ScMgGa2 intermetallic in #123
functional: DFT-r2SCAN
absorption cross section per particle volume (C_abs/V) for a small sphere immersed in water, 400 to 700 nm: 12 μm²/μm³
absorption cross section per particle volume (C_abs/V) for a small sphere immersed in water, 700 to 1350 nm: 5.0 μm²/μm³

Sn4AsSe3 in #139
functional: r2SCAN+rVV10
absorption cross section per particle volume (C_abs/V) for a small sphere immersed in water, 400 to 700 nm: 8.9 μm²/μm³
absorption cross section per particle volume (C_abs/V) for a small sphere immersed in water, 700 to 1350 nm: 3.4 μm²/μm³

Mg5Pd3Ag intermetallic in #193
functional: DFT-r2SCAN
absorption cross section per particle volume (C_abs/V) for a small sphere immersed in water, 400 to 700 nm: 29 μm²/μm³
absorption cross section per particle volume (C_abs/V) for a small sphere immersed in water, 700 to 1350 nm: 1.9 μm²/μm³

V4CAs2N in #164
functional: DFT-r2SCAN
absorption cross section per particle volume (C_abs/V) for a small sphere immersed in water, 400 to 700 nm: 14 μm²/μm³
absorption cross section per particle volume (C_abs/V) for a small sphere immersed in water, 700 to 1350 nm: 4.3 μm²/μm³

strontium ruthenium rhodium silicide Sr2RuRh3Si4 in #115
functional: DFT-r2SCAN
absorption cross section per particle volume (C_abs/V) for a small sphere immersed in water, 400 to 700 nm: 17 μm²/μm³
absorption cross section per particle volume (C_abs/V) for a small sphere immersed in water, 700 to 1350 nm: 8.3 μm²/μm³

MgHfPd3 in Cm
functional: DFT-r2SCAN
absorption cross section per particle volume (C_abs/V) for a small sphere immersed in water, 400 to 700 nm: 14 μm²/μm³
absorption cross section per particle volume (C_abs/V) for a small sphere immersed in water, 700 to 1350 nm: 7.2 μm²/μm³

manganese gold germanide MnAu6Ge in #139
functional: DFT-r2SCAN
absorption cross section per particle volume (C_abs/V) for a small sphere immersed in water, 400 to 700 nm: 16 μm²/μm³
absorption cross section per particle volume (C_abs/V) for a small sphere immersed in water, 700 to 1350 nm: 4.0 μm²/μm³

TiPt9Al2 intermetallic in #123
functional: DFT-r2SCAN
absorption cross section per particle volume (C_abs/V) for a small sphere immersed in water, 400 to 700 nm: 8.6 μm²/μm³
absorption cross section per particle volume (C_abs/V) for a small sphere immersed in water, 700 to 1350 nm: 2.9 μm²/μm³

Sc6SiTe3Se2 in #12
functional: DFT-r2SCAN
absorption cross section per particle volume (C_abs/V) for a small sphere immersed in water, 400 to 700 nm: 15 μm²/μm³
absorption cross section per particle volume (C_abs/V) for a small sphere immersed in water, 700 to 1350 nm: 11 μm²/μm³

Sc3Pd2In3 intermetallic in #189
functional: DFT-r2SCAN
absorption cross section per particle volume (C_abs/V) for a small sphere immersed in water, 400 to 700 nm: 19 μm²/μm³
absorption cross section per particle volume (C_abs/V) for a small sphere immersed in water, 700 to 1350 nm: 4.7 μm²/μm³

scandium palladium silicide Sc6Pd5Si in #65
functional: DFT-r2SCAN
absorption cross section per particle volume (C_abs/V) for a small sphere immersed in water, 400 to 700 nm: 26 μm²/μm³
absorption cross section per particle volume (C_abs/V) for a small sphere immersed in water, 700 to 1350 nm: 7.4 μm²/μm³

L21 Ni2ZnGe
functional: DFT-r2SCAN
absorption cross section per particle volume (C_abs/V) for a small sphere immersed in water, 400 to 700 nm: 20 μm²/μm³
absorption cross section per particle volume (C_abs/V) for a small sphere immersed in water, 700 to 1350 nm: 11 μm²/μm³

MnNi3Ge2 in P63/mmc
functional: DFT-r2SCAN
absorption cross section per particle volume (C_abs/V) for a small sphere immersed in water, 400 to 700 nm: 17 μm²/μm³
absorption cross section per particle volume (C_abs/V) for a small sphere immersed in water, 700 to 1350 nm: 5.1 μm²/μm³

Sr4Zn3In intermetallic in #139
functional: DFT-r2SCAN
absorption cross section per particle volume (C_abs/V) for a small sphere immersed in water, 400 to 700 nm: 34 μm²/μm³
absorption cross section per particle volume (C_abs/V) for a small sphere immersed in water, 700 to 1350 nm: 7.4 μm²/μm³

SrSc4Pt5 in P4/mmm
functional: DFT-r2SCAN
absorption cross section per particle volume (C_abs/V) for a small sphere immersed in water, 400 to 700 nm: 32 μm²/μm³
absorption cross section per particle volume (C_abs/V) for a small sphere immersed in water, 700 to 1350 nm: 4.4 μm²/μm³

Ba2RhIrIn4 in Amm2
functional: DFT-r2SCAN
absorption cross section per particle volume (C_abs/V) for a small sphere immersed in water, 400 to 700 nm: 21 μm²/μm³
absorption cross section per particle volume (C_abs/V) for a small sphere immersed in water, 700 to 1350 nm: 6.4 μm²/μm³